First-principles data

With r2SCAN meta-GGA, we obtain for HfZrMoPt (P4mm) a density of states at the Fermi level of 0.63 per eV per atom.
With r²SCAN+rVV10 shifted to the HSE06 gap, we obtain for hexagonal CsMgPO₄·6H₂O an ordinary refractive index at 589 nm of 1.52 and a n (E ∥ c, λ = 589 nm) of 1.53.
Calculations on rhombohedral RaTa₂V₂O₁₁ (R3̄m, No. 166) with r2SCAN meta-GGA yield a ΔHf of -3.0 eV per atom.
Calculations on CrMnGa (I4mm) with r2SCAN meta-GGA yield a bare Drude plasma energy of 3.58 eV, a minimum Drude plasma frequency over polarization directions of 2.34 eV, a lowest plasmon excitation energy of 15.41 eV, a fraction of incident sunlight absorbed by an opaque specimen of 44 %, a fraction of daylight transmitted by a 10-nm-thick film of 23 % and a width of the hyperbolic frequency range of 0.00 eV.
With r²SCAN+rVV10, we obtain for Ba2Se3 (Cmc21) an average electron effective mass of 0.43 m₀.
With r2SCAN meta-GGA, we obtain for YZrPd6 (P4/mmm) a ratio of absorption cross-section to particle volume for a small sphere suspended in water at wavelengths of 400 to 700 nm of 7.8 μm²/μm³ and a ratio of absorption cross-section to particle volume for a small sphere suspended in water at wavelengths of 700 to 1350 nm of 1.8 μm²/μm³.
With r2SCAN meta-GGA, we obtain for tetragonal Ta₅Cr₄Al (P4/mmm, No. 123) a minimum tantalum–chromium bond distance d_min of 2.61 Å and a minimum tantalum–aluminum bond distance d_min of 2.78 Å.
Calculations on monoclinic Tl₂PbHgO₂ (P2₁/m, No. 11) with r²SCAN + spin-orbit coupling yield a SOC-induced valence-band spin splitting of 0.00 meV, a spin-splitting parameter α of the valence band of 0.00 eV Å, a spin-splitting energy ΔE (CB) of 0.00 meV and a CB spin-splitting coefficient α of 0.00 eV Å.
Calculations on monoclinic La₆PtP₂Se₃ (C2/m, No. 12) with r²SCAN+rVV10 yield a volume per atom of 28 Å^3/atom.
Calculations on Rb2MgNiH6 (P-3m1) with r2SCAN meta-GGA yield a separation of the two highest valence bands in the VBM spin channel of 0.13 eV.
Calculations on triclinic GeSbF₅ (P1, No. 1) with r²SCAN+rVV10 yield an energy offset between the first and second valence bands of 0.16 eV.
Calculations on monoclinic Re₄Si₇ (Cm, No. 8) with r2SCAN meta-GGA yield a closest Si–Si contact distance of 2.36 Å and a minimum rhenium–silicon bond distance d_min of 2.39 Å.
With r2SCAN meta-GGA, we obtain for tetragonal Sr₂Ca (I4/mmm, No. 139) a minimum strontium–calcium bond distance d_min of 4.10 Å.
With HSE06 hybrid DFT, we obtain for monoclinic C₇H₁₀O₆ (P2₁, No. 4) a calculated minimum vertical gap between the valence and conduction bands of 6.37 eV and a calculated Eg^SOC of 6.29 eV.
With r²SCAN+U, we obtain for triclinic MgFeV(P₂O₇)₂ (P1, No. 1) a volume per atom of 12 Å^3/atom.
Calculations on tetragonal Au₅Zn₄Sn (P4/mmm, No. 123) with r2SCAN meta-GGA yield a volume per atom of 17 Å^3/atom.
With r²SCAN+rVV10, we obtain for rhombohedral HgGaSbTe (R3m, No. 160) an interband contribution to ε2 at 0.5 eV of 2.8, an interband contribution to ε2 at 0.75 eV of 3.0, an interband contribution to ε2 at 1 eV of 3.3, an interband contribution to ε2 at 1.25 eV of 3.9, an interband contribution to ε2 at 1.5 eV of 7.5 and an interband contribution to ε2 at 2 eV of 14.
With r2SCAN meta-GGA, we obtain for orthorhombic Li₅SbS₃I₂ (Pnnm, No. 58) a ρ_calc of 3.15 g/cm³.
With r2SCAN meta-GGA, we obtain for cubic Sr₃Pt₄Sn₄ (I4̄3m, No. 217) a bare Drude plasma energy of 3.23 eV, a lowest plasmon excitation energy of 10.60 eV, a Q_LSP (−ε′/ε″) at 633 nm of 0.56, a fraction of incident sunlight absorbed by an opaque specimen of 39 %, a fraction of daylight transmitted by a 10-nm-thick film of 34 % and an average interband ε₂ between 800 and 2500 nm of 40.
Calculations on rhombohedral Rb₆Au₃O (R3̄, No. 148) with r2SCAN meta-GGA yield a volume per atom of 42 Å^3/atom.
With r2SCAN meta-GGA, we obtain for rhombohedral K₆InSn₂ (R3̄m, No. 166) an In 5s contribution to N(EF) in states per eV per In atom of 0.042, an In 5p contribution to N(EF) in states per eV per In atom of 0.96, a Sn 5s contribution to N(EF) in states per eV per Sn atom of 0.060 and a Sn 5p contribution to N(EF) in states per eV per Sn atom of 0.28.
Calculations on Mn3TeO8 (P1) with HSE06 hybrid DFT yield a calculated minimum vertical gap between the valence and conduction bands of 2.27 eV and a calculated Eg^SOC of 2.23 eV.
Calculations on orthorhombic V₁₂PtSi₃ (Pmmm, No. 47) with r2SCAN meta-GGA yield a density of states at the Fermi level of 0.98 per eV per atom.
Calculations on orthorhombic CuScSnTe₂Se (Cmcm, No. 63) with r2SCAN meta-GGA yield an energy offset between the first and second valence bands of 0.02 eV.
Calculations on Ta2NbW3 (Cmmm) with r2SCAN meta-GGA yield a ΔHf of -0.1 eV per atom.
Calculations on tetragonal VPd (P4/mmm, No. 123) with r2SCAN meta-GGA yield a magnetic moment of 0.0 Bohr magnetons per atom.
Calculations on ScCuIn2 (Cmcm) with r2SCAN meta-GGA yield an optical reflectivity R at 450 nm of 50 %, an optical reflectivity R at 550 nm of 52 %, an optical reflectivity R at 633 nm of 54 % and an optical reflectivity R at 650 nm of 54 %.
With r2SCAN meta-GGA, we obtain for Cu2Au6Zn (C2/m) an optical reflectivity R at 450 nm of 49 %, an optical reflectivity R at 550 nm of 65 %, an optical reflectivity R at 633 nm of 81 % and an optical reflectivity R at 650 nm of 84 %.
With r2SCAN meta-GGA, we obtain for cubic Cs₂SrIrO₆ (Fm3̄m, No. 225) a ΔHf of -1.5 eV per atom.
With r²SCAN+rVV10, we obtain for triclinic C₂₀H₃₀MnN₁₆O₄S₂ (P1̄, No. 2) a minimum carbon–hydrogen bond distance d_min of 1.08 Å, a minimum carbon–nitrogen bond distance d_min of 1.18 Å, a minimum oxygen–nitrogen bond distance d_min of 1.22 Å, a minimum carbon–sulfur bond distance d_min of 1.62 Å and a minimum manganese–nitrogen bond distance d_min of 2.16 Å.
With r2SCAN meta-GGA, we obtain for monoclinic aluminium orthovanadate (AlVO₄) (P2/c, No. 13) an unsigned quadrupole coupling constant (QCC) of V of 6.09 MHz and a V NQR frequency ν_NQR (highest line) of 1.24 MHz.
With HSE06 hybrid DFT, we obtain for CsBi3Se5 (Pnma) a calculated band-gap energy of 1.5 eV.